| compound | space group | theory | ΔH_f [eV/atom] |
|---|---|---|---|
| Ba2Pd6GaSn | C2/m | r2SCAN | -0.65 |
| tetragonal CsNaCdS2 | I-4m2, No. 119 | r2SCAN+rVV10 | -1.17 |
| orthorhombic HfTi2Rh | Immm, No. 71 | r2SCAN | -0.48 |
| rhombohedral Mn2Ni3P | R-3m, No. 166 | r2SCAN | -0.46 |
| orthorhombic BaCa2RuO5 | Immm, No. 71 | r2SCAN | -2.55 |
| B2 TmIr | - | r2SCAN | -1.05 |
| cubic AgMn4Se8 | F-43m, No. 216 | r2SCAN | -0.62 |
| monoclinic Ag2Rh2TiS6 | C2/m, No. 12 | r2SCAN | -0.68 |
| orthorhombic MgNi6Zn5 | Immm, No. 71 | r2SCAN | -0.23 |
| tetragonal La2Rh5SnB2 | P4/mbm, No. 127 | r2SCAN | -0.73 |
| trigonal LiSrInF6 | P312, No. 149 | r2SCAN | -3.36 |
| rhombohedral Y3Se | R-3m, No. 166 | r2SCAN+rVV10 | -0.98 |
| tetragonal Ca2IrAu | P4/mmm, No. 123 | r2SCAN | -0.53 |
| Li2Cd2SbP | R3m | r2SCAN | -0.49 |
| orthorhombic Nb8Al | Fmmm, No. 69 | r2SCAN | -0.06 |
| Er2MnC4 | P-1 | r2SCAN | -0.39 |
| orthorhombic PdF4 | Cmce, No. 64 | r2SCAN+rVV10 | -1.31 |
| monoclinic Fe2Ni | C2/m, No. 12 | r2SCAN | -0.04 |
| orthorhombic Ca4MnN4 | Pnma, No. 62 | r2SCAN | -0.97 |
| triclinic C14H12ClIN2O3 | P-1, No. 2 | r2SCAN+rVV10 | -0.23 |
| tetragonal CsSrBr2Cl | P4/mbm, No. 127 | r2SCAN+rVV10 | -2.41 |
| orthorhombic ThPoS | Pnma, No. 62 | r2SCAN+rVV10 | -1.77 |
| cubic CaLaMgGa | F-43m, No. 216 | r2SCAN | -0.35 |
| CaSnBi | Cmcm | r2SCAN+rVV10 | -0.55 |